Calculations on the reaction HF(g) → HF(surface, split or whole) on reconstruction of the clean β-phase Si3N4 (0001) face, after HF adsorption (0.7 molecules nm⁻²) (1.50 nm² cell) with RPA@PBEsol//r2SCAN+rVV10 (remark: not checked against measurements; its edge-sharing tetrahedra may be unusually reactive) yield a mean reaction energy (from zero up to this coverage) of -4.12 eV.
With HSE, we obtain for N_{O}–v_{Ga} in beta-Ga2O3 (on the Ga site with 4 O neighbours at a mean 1.84 Å and the O site with 3 Ga neighbours at a mean 1.87 Å, net spin 0 μB at charge -2 and 1 μB at charge -3) (remark: one charge is never the lowest (negative U); a lower electronic state was found; the pair isn't bound at some charges; from an extrapolated curve; such values missed their lab check) a relaxation energy (charge -3, from the geometry of charge -2) of 3.95 eV.
With HSE06 on r2SCAN geometries, we obtain for an O atom (bonded to 3 Ga; 3.82 Å from the defect) at interstitial H (charge -1; as H on metal; nearest metals Ga at 1.9 Å, In at 1.9 Å, Ga at 3.0 Å, Ga at 3.2 Å and Ga at 3.5 Å) in amorphous ternary oxide containing indium and gallium in a mole ratio of 1 to 5 (remark: such values missed their lab check; a learned potential made the glass; usually not the lowest form at this charge) a quadrupole coupling C_Q of ¹⁷O of 4.94 MHz.
With r²SCAN, we obtain for an O atom (bonded to 3 In and 1 Ga; 3.81 Å from the defect) at interstitial H (charge -1; as a hydroxyl; nearest metals In at 2.5 Å, Ga at 2.7 Å, In at 2.8 Å, In at 2.8 Å and Ga at 2.9 Å) in amorphous In-Ga oxide (In:Ga = 2:1) (remark: such values missed their lab check; a learned potential made the glass; it may ionize in a larger cell; metals trap two of the electrons, and in HSE06 such forms are almost never as stable as charge +1; includes a lasting rearrangement of the glass) a quadrupole coupling C_Q of ¹⁷O of 2.08 MHz and a field-gradient asymmetry η of 0.84.
With HSE06 ΔSCF on r2SCAN+rVV10 geometries, we obtain for a Cl atom (bonded to 2 Zn of the surface) of reacted AlCl3 (split into AlCl2 (on F and O) and Cl (on Zn)) on fluorinated ZnO(10-10) surface of wurtzite, 11.9 F per nm² (coverage 0.75 per nm²) (remark: its lab check passed, but had no case like this; the surface is metastable, as it has a lower form; other products may be lower) a core-level Cl 2p3/2 binding energy (from the vacuum level of the adsorbate-free surface, calibrated to one measured line) of 205.69 eV.
With r2SCAN on HSE06 geometries, we obtain for Sn_{Hf}–Ti_{Hf} in monoclinic HfO2 (charge +1, spin 1/2, about C1 symmetry, nucleus: Ti with 7 O at 1.89 to 2.24 Å, part of the defect, 2.06 Å from the atom with the most spin) (remark: transition-metal guests' couplings missed their lab check; the orbital term is left out, and may be large; in a test radical the isotropic part was over 25% off the all-electron value) an axial ⁴⁷Ti hyperfine coupling b (A∥ = a + 2b) of -0.26 MHz.
With r2SCAN ΔSCF, we obtain for Si_{Y}–v_{O} in cubic Y2O3 (charge +1, on the Y site with 6 O at 2.25 to 2.33 Å, atom: O with 1 Si at 1.73 Å and 3 Y at 2.37 to 2.51 Å, 1.7 Å from the defect) (remark: such values missed their lab check) a core-level O 1s binding-energy shift (relative to the perfect crystal) of 0.95 eV, an initial-state part of the O 1s shift (relative to the perfect crystal) of 0.89 eV and a final-state (screening) part of the O 1s shift (relative to the perfect crystal) of 0.06 eV.
With optB88-vdW on rev-vdW-DF2 geometries, we obtain for an ordered monolayer of the carboxylic acid C13H26O2 (R-COOH → RCOO* + ½ H2, R = dodecyl) on adsorbate-free θ-phase TaN(0001) with Ta as the top layer (5.38 molecules per nm², 2 per cell) (remark: not checked against measurements; noisy by about 0.05 eV) a work function of the uncoated surface of 5.26 eV.